Calculated properties

Within r2SCAN, with independent particles, RuAl3 (I4/mmm) is found to have an extinction coefficient k of the film at 193 nm of 3.00, a n (film, λ = 193 nm) of 1.91 and a film thickness required to reach an optical density of 3 at 193 nm of 35 nm. NiAs-type AuSn was studied in r2SCAN, with independent particles, where its extinction coefficient k of the film at 193 nm equals 1.75, its n (film, λ = 193 nm) equals 0.95 and its film thickness required to reach an optical density of 3 at 193 nm equals 65 nm. Within r2SCAN+rVV10 with the gap of HSE06, with independent particles, Ag$_2$Cu$_4$Ta$_2$TeSe$_7$ (Pm) is found to have an extinction coefficient k of the film at 193 nm of 1.31 and a n (film, λ = 193 nm) of 2.38. NaLiYScSeS$_3$ (R3m) was studied in r2SCAN with the gap of HSE06, with independent particles, where its extinction coefficient k of the film at 193 nm equals 1.17 and its n (film, λ = 193 nm) equals 2.23. Within r2SCAN, with independent particles, La$_2$Pd$_{15}$Au$_2$ (R$\bar{3}$m) is found to have an extinction coefficient k of the film at 193 nm of 1.61 and a n (film, λ = 193 nm) of 0.95. Within r2SCAN+U with the gap of HSE06, with independent particles, trirutile Ta$_2$VO$_6$ is found to have an extinction coefficient k of the film at 193 nm of 1.19 and a n (film, λ = 193 nm) of 2.45. Within r2SCAN with the gap of HSE06, with independent particles, CaNb2O4 (Pbcm) is found to have an extinction coefficient k of the film at 193 nm of 0.92 and a n (film, λ = 193 nm) of 1.26. Within r2SCAN, with independent particles, PrRe$_4$Si$_2$ (Cmmm) is found to have an extinction coefficient k of the film at 193 nm of 2.58, a n (film, λ = 193 nm) of 1.84 and a film thickness required to reach an optical density of 3 at 193 nm of 41 nm.